DFT results

Calculations on a LaCu2(10-11)/WB2(0001) stack with r²SCAN+rVV10 yield a work of separation W_sep of 3.40 J m⁻², a minimum interfacial distance of 2.46 Å and a contact potential of -2.02 eV. Calculations on a Ti3AlN(100)/Pt2Si(112) stack with r²SCAN+rVV10 yield a work of separation W_sep of 3.55 J m⁻², a minimum interfacial distance of 2.43 Å and a contact potential of -1.20 eV. With r²SCAN+rVV10, we obtain for R-3 CaMgC2O6(10-14) on R-3m Ba2PCl(01-12) a work of separation W_sep of 0.438 J m⁻², a minimum interfacial distance of 2.66 Å and an interfacial dipole of 1.55 eV. With r²SCAN+rVV10, we obtain for a GeS(001)/BaSnO3(110) stack a work of separation W_sep of 0.678 J m⁻², a minimum interfacial distance of 1.83 Å and an interfacial dipole of -0.487 eV. With r²SCAN+rVV10, we obtain for Cmc21 K2Se3(110) on R-3m NaLuS2(0001) a work of separation W_sep of 0.523 J m⁻², a minimum interfacial distance of 2.80 Å and an interfacial dipole of 1.01 eV. Calculations on an InP(110)/cubic ZrO2(110) stack with r²SCAN+rVV10 yield a work of separation W_sep of 0.777 J m⁻², a minimum interfacial distance of 2.08 Å and an interfacial dipole of 1.74 eV. Calculations on a TlI(111)/Si3Ge(210) [diamond structure (310)] stack with r²SCAN+rVV10 yield a work of separation W_sep of 0.759 J m⁻², a minimum interfacial distance of 2.61 Å and an interfacial dipole of -0.971 eV. Calculations on a PrB6(111)/YPO4(110) stack with r²SCAN+rVV10 (remark: this method failed a lab check: work of separation) yield a work of separation W_sep of 0.985 J m⁻². With r²SCAN+rVV10, we obtain for a KCl(100)/BaZnF4(010) stack a work of separation W_sep of 0.475 J m⁻², a minimum interfacial distance of 2.51 Å and an interfacial dipole of -0.543 eV. With r²SCAN+rVV10, we obtain for a cubic GaN(110)/GeF2(011) stack a work of separation W_sep of 1.35 J m⁻², a minimum interfacial distance of 1.87 Å and an interfacial dipole of -1.34 eV. With r²SCAN+rVV10, we obtain for a LiTaO3(11-20)/AlSb(110) stack a work of separation W_sep of 1.19 J m⁻², a minimum interfacial distance of 1.80 Å and an interfacial dipole of -1.34 eV. With r²SCAN+rVV10, we obtain for a Cu2ZnSnSe4(001)/trigonal Si3N4(10-10) stack a work of separation W_sep of 1.81 J m⁻², a minimum interfacial distance of 1.90 Å and an interfacial dipole of 0.744 eV. Calculations on a MoSi2(101)/YPO4(100) stack with r²SCAN+rVV10 (remark: this method failed a lab check: work of separation) yield a work of separation W_sep of 0.804 J m⁻². Calculations on a PrAlO3(10-14)/Si(110) stack with r²SCAN+rVV10 yield a work of separation W_sep of 1.92 J m⁻², a minimum interfacial distance of 1.75 Å and an interfacial dipole of -1.69 eV. With r²SCAN+rVV10, we obtain for Ia-3 Dy2O3(110) on P-4m2 InGaAs2(112) [zincblende (110)] a work of separation W_sep of 0.730 J m⁻², a minimum interfacial distance of 1.93 Å and an interfacial dipole of -1.80 eV. With r²SCAN+rVV10, we obtain for P6/mmm TiB2(0001) on Fd-3m Ti2C(111), fit 2 a work of separation W_sep of 9.00 J m⁻², a minimum interfacial distance of 2.33 Å and a contact potential of 1.46 eV.